Ti on Mg's site in MgO [Fm-3m] (charge +2, no free-carrier scattering, 1e20 defects/cm³, 300 K, relaxation-time approximation) was studied in PBEsol (partly with r2SCAN force constants) + T-matrix and Boltzmann transport (remark: the same calculation in r2SCAN missed its lab check on dopants that give free carriers; the defect's scattering is probably a little low), where its cut-off frequency below which phonon modes account for 50% of the lattice heat conduction equals 5.5 THz and its phonon mean free path at 50% cumulative thermal conductivity equals 34 nm.

A Cr atom occupying a B lattice site in c-boron phosphide (neutral defect with 3 unpaired electrons, concentration 1 × 10²⁰ cm⁻³, T = 300 K, RTA) was studied in PBEsol (partly with r2SCAN force constants) + T-matrix and Boltzmann transport (remark: the same calculation in r2SCAN missed its lab check; leaves out scattering by the defect's spin or reorientation; rough, as its electronic state depends on the k-points; sensitive to a small gap between the defect's levels), where its cut-off frequency below which phonon modes account for 50% of the lattice heat conduction equals 7.2 THz and its phonon mean free path at 50% cumulative thermal conductivity equals 48 nm.